{"formula": "(101) surface of α-cristobalite SiO2 with a single-silanol density of 4.9 nm⁻²", "case": "Co atom (in CoHO2; bonded to O, and to 2 O of the surface) of the adsorbed product of the step O-Co(C5H5)* + H2O2 → O-Co(OOH)* + CpH (earlier: CoCp2 binds at O-H and loses Cp as CpH), coverage = 0.61/nm2", "xc": "r²SCAN ΔSCF on r²SCAN+rVV10 geometries", "remark": "not checked against measurements; the product may have lower forms; less sure, as electrons probably drifted into a level that the hole pulls down; about the mean of a spin-split line; functionals disagree widely; less sure for a transition metal in a compound", "Co 2p3/2 CLS vs. Co bonded to 7 C in the free CoCp(CO)2 molecule [eV]": 0.55, "final-state (screening) part of the Co 2p3/2 shift (relative to Co bonded to 7 C in gaseous CoCp(CO)2) [eV]": 0.28}